Calculated properties

Within r2SCAN, an O atom (bonded to 1 In and 3 Zn; 3.41 Å from the defect) at interstitial H (charge +1; as a hydroxyl; nearest metals Zn at 2.4 Å, Zn at 2.6 Å, Zn at 2.6 Å, In at 2.7 Å and Zn at 2.8 Å) in non-crystalline In-Zn oxide of metal composition In:Zn = 1:2 (remark: not checked against measurements; a learned potential made the glass; without the cell's charged background, about 0.2 eV higher per unit of positive charge; with the core hole its sign may differ) is found to have an initial-state O 1s binding energy relative to the average for oxygen in the defect-free film of 0.51 eV and an initial-state ΔBE(O 1s) vs. the same atom without the defect of 0.42 eV.
Within r²SCAN-D4//ωB97X-D3(BJ), gaseous MoCl(PMe3)2 (name: chlorobis(trimethylphosphine)molybdenum) (remark: not checked against measurements) is found to have a VIE of 5.41 eV, an adiabatic ionization energy of 5.10 eV, an EA_vert of 0.30 eV, an adiabatic electron affinity of 0.58 eV and a negative-ion vertical detachment energy of 0.81 eV.
Within r²SCAN+rVV10, HF adsorbate on a clean AlN(10-10) substrate (coverage 1.08 per nm², reacted: split into F (on Al) and H (on N), 1 F-H bond opened) is found to have a shortest F-Al bond length between adsorbate and surface of 1.67 Å and a shortest H-N bond length between adsorbate and surface of 1.02 Å.
The reaction [C3H8Si]H* + RuO4 → [C3H8Si]ORuO2(OH)* at a full inhibitor layer of (dimethylamino)trimethylsilane (bound by SiMe3(NMe2) + H* → SiC3H9* + C2H7N; 2.8 per nm²) on amorphous SiO2 with 4.1 OH per nm² (1.45 nm² cell) was studied in HSE06-D3(BJ)//r²SCAN+rVV10 (remark: not checked against measurements; an unconfirmed saddle; one patch of a glass that a learned potential made; the slab has a lower form), where its apparent activation energy relative to the separated reactants equals 0.73 eV and its reaction barrier from the adsorbed state equals 1.13 eV.
the aqueous cleavage of the B-N bond of B(OH)2-NHB(NH2)2 (a cluster model of boron nitride) by HF with H3O⁺ (3 further explicit waters, etchant at 1 mol/L, its parts already together, associative path) was studied in r²SCAN-D4/SMD//B3LYP-D4 (remark: this method missed its lab check), where its Gibbs free energy barrier at 25 °C (largest rise from the reactants or any preceding minimum) equals 37.2 kJ/mol and its log10 of the per-bond transition state theory rate in s⁻¹ at 25 °C with 1 M preformed etchant complex equals 6.3.
Within r²SCAN+rVV10, a C atom (in C5H7O2; bonded to H and 2 C, and to Si of the surface) of reacted acetylacetone (enol) (split into C5H7O2 (on N and Si) and H (on N)) on bare β-Si3N4(0001) (coverage 0.67 per nm²) (remark: the surface is metastable, as it has a lower form; other products may be lower) is found to have a d_C-H of 1.09 Å, a shortest C-C bond distance of 1.57 Å, a C-C bond length (max) of 1.63 Å, a length of the C-Si bond to the substrate of 1.89 Å and a z coordinate relative to the highest non-hydrogen atom of the slab without adsorbate of 1.1 Å.
Ag2Si2Sr in I4/mmm, tetragonal (r2SCAN structure) was studied in LAK + Boltzmann transport with a constant mean free path (remark: not checked against measurements), where its orbital MR (B ⊥ I, Bλ = 100 T nm, three-axis average) equals 0.41 %, its orbital MR (B ⊥ I, Bλ = 1000 T nm, three-axis average) equals 19 %, its three-axis-averaged longitudinal orbital magnetoresistance at Bλ = 100 T·nm equals 0.24 % and its three-axis-averaged longitudinal orbital magnetoresistance at Bλ = 1000 T·nm equals 12 %.
Within r²SCAN+rVV10, the band of the skeletal bend at C bonded to As and three C (mixed with the rock of CH3 bonded to C; the 3rd highest in wavenumber of 3 such; 2 modes per cell) at the reacting site after the step AsH2C(CH3)3(g) → AsHC(CH3)3* + H* (at two bonded surface atoms (bare Al and bare As)) on clean AlAs(110) (1.4 nm² cell) (remark: the product may have lower forms) is found to have a harmonic wave number of the lowest-energy mode in the band of 385 cm⁻¹ and a harmonic wavenumber of the highest mode in the band of 390 cm⁻¹.
V_O with added H near the a-HfO2/a-InGa3Zn2O8 interface (0.7 Å into the amorphous InGa3Zn2O8 from interface 2) was studied in r2SCAN (remark: one site in one model; not checked against measurements), where its E_b(H) at constant q = +1 (vs. free H atom, E_b > 0 means bound) equals 3.28 eV.
Within PBEsol, wurtzite Al0.67Sc0.33N with Ca on 6.25% of the cation sites and compensating vacancies on 2.08% of the N sites (stress-free, one quasi-random Al29Sc16Ca3N47 cell, single domain) (remark: not checked against measurements) is found to have a C11 of 247 GPa, a C12 of 133 GPa, a C13 of 121 GPa, a C33 of 179 GPa and a C44 of 88 GPa.
Cl/GaAs(110) with 5.9 Cl atoms nm⁻² adsorbed on the originally clean surface (1.35 nm² cell) was studied in rev-vdW-DF2//r²SCAN+rVV10 (remark: a rebuilt layer, which a real surface needn't reach; r2SCAN+rVV10 missed its lab check on level shifts), where its shift of the vacuum level from the unmodified surface, relative to the potential deep in the slab equals 1.32 eV.
the transition state of the gas-phase insertion SnCl4 + SiF2 → Sn(SiClF2)Cl3 (singlet path) was studied in ωB97X-D3(BJ), where its r(Sn–Cl) for the bond being broken equals 2.41 Å, its order of the breaking tin-chlorine bond from Mayer analysis equals 0.73, its Sn-Si distance (forming bond) equals 2.77 Å, its BO_Mayer(Sn–Si) of the forming bond equals 0.58, its Si-Cl distance (forming bond) equals 2.63 Å and its BO_Mayer(Si–Cl) of the forming bond equals 0.41.